Task: estimate the r2SCAN+rVV10 result for monoclinic BeSrI4 (space group #11).
Answer: mean Bader charge (Sr) 1.56 e, mean Bader charge (Be) 1.62 e and mean Bader charge (I) -0.79 e

Q: What does DFT-r2SCAN give for orthorhombic Pd3La2Si3 (space group #59)?
A: The mean Bader charge (La) is 1.59 e, the mean Bader charge (Pd) is -0.89 e and the mean Bader charge (Si) is -0.17 e.

Task: estimate the DFT-r2SCAN result for orthorhombic SnAu3Ba2 (space group #44).
Answer: mean Bader charge (Ba) 1.35 e, mean Bader charge (Au) -0.84 e and mean Bader charge (Sn) -0.20 e

Task: estimate the r2SCAN+rVV10 result for cubic SnNa6Cl8 (space group #225).
Answer: mean Bader charge (Na) 0.88 e, mean Bader charge (Sn) 1.28 e and mean Bader charge (Cl) -0.82 e

Q: What does r2SCAN+U give for orthorhombic Ti2O3F (space group #58)?
A: The mean Bader charge (Ti) is 2.26 e, the mean Bader charge (O) is -1.26 e and the mean Bader charge (F) is -0.76 e.

Q: What does DFT-r2SCAN give for rhombohedral Sc2YN (space group #166)?
A: The mean Bader charge (Y) is -0.38 e, the mean Bader charge (Sc) is 1.27 e and the mean Bader charge (N) is -2.08 e.

Q: What does DFT-r2SCAN give for monoclinic TeSeO4 (space group #9)?
A: The mean Bader charge (Te) is 2.53 e, the mean Bader charge (Se) is 2.10 e and the mean Bader charge (O) is -1.16 e.

Task: estimate the DFT-r2SCAN result for tetragonal Am2GeMoO8 (space group #82).
Answer: mean Bader charge (Am) 2.22 e, mean Bader charge (Ge) 2.44 e, mean Bader charge (Mo) 2.77 e and mean Bader charge (O) -1.21 e

Q: What does r2SCAN+rVV10 give for monoclinic ZnBaP (space group #12)?
A: The mean Bader charge (Ba) is 1.30 e, the mean Bader charge (Zn) is 0.11 e and the mean Bader charge (P) is -1.41 e.

Q: What does DFT-r2SCAN give for tetragonal LaCa2GeN (space group #123)?
A: The mean Bader charge (Ca) is 1.36 e, the mean Bader charge (La) is 1.52 e, the mean Bader charge (Ge) is -2.28 e and the mean Bader charge (N) is -1.95 e.

Q: What does r2SCAN+rVV10 give for tetragonal BaLi2Br4 (space group #122)?
A: The mean Bader charge (Li) is 0.90 e, the mean Bader charge (Ba) is 1.57 e and the mean Bader charge (Br) is -0.84 e.

Task: estimate the DFT-r2SCAN result for Sc4Rh2Pd (space group R-3m).
Answer: mean Bader charge (Sc) 1.50 e, mean Bader charge (Rh) -2.28 e and mean Bader charge (Pd) -1.44 e

Task: estimate the DFT-r2SCAN result for monoclinic Zn2Mg3Ba (space group #12).
Answer: mean Bader charge (Ba) 1.17 e, mean Bader charge (Mg) 1.10 e and mean Bader charge (Zn) -2.23 e

Q: What does DFT-r2SCAN give for trigonal Au2AgPt3 (space group #164)?
A: The mean Bader charge (Pt) is -0.12 e, the mean Bader charge (Ag) is 0.23 e and the mean Bader charge (Au) is 0.06 e.

Task: estimate the DFT-r2SCAN result for hexagonal Al3CuLa3Ge2 (space group #189).
Answer: mean Bader charge (La) 1.34 e, mean Bader charge (Cu) -1.24 e, mean Bader charge (Al) 0.15 e and mean Bader charge (Ge) -1.61 e

Task: estimate the DFT-r2SCAN result for monoclinic Cu2Pt3Sc2 (space group #12).
Answer: mean Bader charge (Sc) 1.69 e, mean Bader charge (Pt) -1.14 e and mean Bader charge (Cu) 0.01 e

Task: estimate the DFT-r2SCAN result for hexagonal Nb4C2SbS (space group #187).
Answer: mean Bader charge (Nb) 1.45 e, mean Bader charge (C) -1.88 e, mean Bader charge (Sb) -0.79 e and mean Bader charge (S) -1.27 e

Task: estimate the r2SCAN+U result for LuCo(CO3)2 (space group R-3).
Answer: mean Bader charge (Lu) 2.31 e, mean Bader charge (Co) 0.87 e, mean Bader charge (C) 2.37 e and mean Bader charge (O) -1.32 e

Task: estimate the DFT-r2SCAN result for Li8Sb2Se (space group Immm).
Answer: mean Bader charge (Li) 0.87 e, mean Bader charge (Sb) -2.54 e and mean Bader charge (Se) -1.85 e

Task: estimate the DFT-r2SCAN result for hexagonal AlGaYb (space group #194).
Answer: mean Bader charge (Yb) 1.27 e, mean Bader charge (Ga) -1.88 e and mean Bader charge (Al) 0.60 e

Task: estimate the r2SCAN+rVV10 result for orthorhombic CuBi2CsS4 (space group #36).
Answer: mean Bader charge (Cs) 0.80 e, mean Bader charge (Bi) 1.35 e, mean Bader charge (Cu) 0.48 e and mean Bader charge (S) -1.00 e

Q: What does DFT-r2SCAN give for TiV2Ga (space group Ama2)?
A: The mean Bader charge (Ti) is 0.91 e, the mean Bader charge (V) is 0.23 e and the mean Bader charge (Ga) is -1.37 e.

Task: estimate the r2SCAN+rVV10 result for rhombohedral CaSrTe2 (space group #166).
Answer: mean Bader charge (Sr) 1.48 e, mean Bader charge (Ca) 1.49 e and mean Bader charge (Te) -1.48 e

Task: estimate the DFT-r2SCAN result for rhombohedral Zn15Mg2Y2 (space group #166).
Answer: mean Bader charge (Y) 1.59 e, mean Bader charge (Mg) 1.50 e and mean Bader charge (Zn) -0.41 e